{"formula": "In5BN4P2", "sg": "No. 156", "xc": "SevenNet-0+D3(BJ) (machine-learned potential)", "volume [Å3/atom]": 17}
{"formula": "Cd2SSe", "sg": "No. 115", "case": "-2.4% biaxial strain in the (001) plane", "xc": "PBE+rVV10L", "hole effective mass (harmonic mean over directions) [mₑ]": 0.187}
{"formula": "Ga2AsBr", "sg": "No. 187", "xc": "rev-vdW-DF2", "volume [Å3/atom]": 31}
{"formula": "Si4N4Cl3Br", "case": "2D form", "xc": "PBEsol", "average two-dimensional elastic modulus E_2D [N/m]": 231.3}
{"formula": "Ti2CO2", "sg": "No. 139", "xc": "rVV10", "volume [Å3/atom]": 13}
{"formula": "MnCd4Se5", "sg": "No. 160", "xc": "revPBE", "remark": "doubtful: it includes the strain energy of another functional's geometry", "formation energy per atom [eV atom⁻¹]": -0.6}
{"formula": "delafossite copper indium oxide", "xc": "HSEsol", "computed direct band gap [eV]": 2.558}
{"formula": "4H-copper", "case": "+1% uniaxial strain along [11-20]", "xc": "PBEsol", "remark": "without LO-TO splitting", "highest Γ-point phonon frequency [cm⁻¹]": 271}
{"formula": "gamma-CuTi", "sg": "No. 129", "case": "at 3 GPa", "xc": "EAM (force field)", "lowest q = 0 optical phonon frequency ν_opt (minus sign if imaginary) [cm⁻¹]": 174.0}
{"formula": "TiSi2O6", "sg": "No. 21", "case": "-0.75% biaxial strain in the (100) plane", "xc": "rigid-ion Morse (force field)", "volume [Å3/atom]": 15}
{"formula": "Ti2Ba3O7", "sg": "No. 42", "case": "-1% biaxial strain in the (001) plane", "xc": "PET-MAD-S 1.6 (machine-learned potential)", "E_strain [meV/atom]": 2.438, "average in-plane stress (σ_xx + σ_yy)/2 (tensile > 0) [GPa]": -2.781}
{"formula": "Sn3Se4S2", "case": "2D form, -1% uniaxial strain in its plane, at right angles to a shortest lattice vector", "xc": "PBEsol", "ionisation energy [eV]": 6.1}
{"formula": "Ge2ZrTiO6", "sg": "P4mm", "xc": "SevenNet-l3i5 (machine-learned potential)", "lowest q = 0 optical phonon frequency ν_opt (minus sign if imaginary) [cm⁻¹]": -159.7}
{"formula": "V2GeSn", "sg": "No. 156", "xc": "PBEsol", "density of electronic states g(E) within roughly 0.2 eV on either side of the Fermi level [states/eV per atom]": 1.145, "avg. Fermi velocity v_F [10⁵ m/s]": 2.998}
{"formula": "RbAuSe", "sg": "Cmcm", "xc": "WC", "remark": "doubtful: it relaxed to a cell whose proportions differ from the given one's by over 8%", "formation energy per atom [eV atom⁻¹]": -0.7}
{"formula": "InSn5", "sg": "F222", "case": "+2% biaxial strain in the (001) plane, other dimensions held", "xc": "PBE", "average nearest-neighbor distance [angstrom]": 3.092, "shortest In–neighbor distance in the first coordination shell [angstrom]": 3.118, "longest In–neighbour distance in the first coordination sphere [angstrom]": 3.292}
{"formula": "Ba3ZrTi2O9", "sg": "P4mm", "xc": "r²SCAN", "volume [Å3/atom]": 14}
{"formula": "Ca4ZnO5", "sg": "I4/mmm", "xc": "rigid-ion Morse (force field)", "volume [Å3/atom]": 13}
{"formula": "InYN2", "sg": "No. 123", "xc": "PBEsol", "remark": "without LO-TO splitting", "highest Γ-point phonon frequency [cm⁻¹]": 462}
{"formula": "Hg2SeTe", "sg": "No. 156", "case": "on the lattice of Cd2SeTe", "xc": "PBEsol", "average nearest-neighbor distance [angstrom]": 2.682, "avg. NN distance at the Hg site (4 neighbors) [angstrom]": 2.725}
{"formula": "NiV2", "sg": "No. 225", "case": "at 6 GPa", "xc": "PBE", "lowest q = 0 optical phonon frequency ν_opt (minus sign if imaginary) [cm⁻¹]": 233.6}
{"formula": "TaSiC2", "sg": "No. 25", "xc": "PBEsol", "mass per unit volume [g/cm3]": 8.463, "average nearest-neighbor distance [angstrom]": 1.814, "unit-cell parameter a [angstrom]": 2.582, "b [angstrom]": 2.873, "c [angstrom]": 6.163, "avg. NN distance at the Ta site (2 neighbors) [angstrom]": 2.297}
{"formula": "ZnMnO2", "sg": "C2/m", "xc": "PBE", "mass per unit volume [g/cm3]": 5.943, "average nearest-neighbor distance [angstrom]": 2.171, "unit-cell parameter a [angstrom]": 5.330, "b [angstrom]": 3.128, "c [angstrom]": 5.404, "β (conventional cell) [°]": 109.2}
{"formula": "Ge3Sn2C3", "sg": "P3m1", "xc": "r²SCAN", "remark": "doubtful: it includes the strain energy of another functional's geometry", "formation energy per atom [eV atom⁻¹]": 0.4}